r²SCAN+U predicts that Mn₂OF₃ (Imma) has a magnetic moment of 1.5 μB per atom.
r²SCAN0 predicts that CaHfF₆ (Fm-3m) has a magnetic moment of 0.0 μB per atom.
r²SCANh predicts that CaAlSiH (P3m1) has a magnetic moment of 0.0 μB per atom.
r²SCAN+U gives Cs₂PaUO₆ (Fm-3m) (remark: the magnetic order is undecided) a magnetic moment of 0.1 μB per atom.
r²SCAN+D4 gives C₅H₄OS₂Br₂ (C2/c) a magnetic moment of 0.0 μB per atom.
DFT-r2SCAN predicts that Lu5NiPb3 (P63/mcm) has a magnetic moment of 0.0 μB per atom.
r²SCAN+rVV10 predicts that CuCoSe2Br4 (Fdd2) has a magnetic moment of 0.0 μB per atom.
DFT-r2SCAN gives Sr₂Rh₃Pb₂ (R-3m) a magnetic moment of 0.0 μB per atom.
DFT-r2SCAN predicts that BP₃N₆ (P2₁) has a magnetic moment of 0.0 μB per atom.
r²SCAN+rVV10 gives BaNi2V2O8 (R-3) a magnetic moment of 0.0 μB per atom.
DFT-r2SCAN gives CsKF₂ (Fd-3m) a magnetic moment of 0.0 μB per atom.
r²SCAN+U predicts that Li₄Co₃O₇ (Cm) has a magnetic moment of 0.0 μB per atom.
DFT-PBE predicts that AuIrF₈ (P2₁) has a magnetic moment of 0.0 μB per atom.
DFT-r2SCAN predicts that KTiF₄ (Cmcm) has a magnetic moment of 0.0 μB per atom.
DFT-PBE gives Ba₂AuBi (Fm-3m) a magnetic moment of 0.0 μB per atom.
r²SCAN+D4 gives VOF₃ (Imm2) a magnetic moment of 0.0 μB per atom.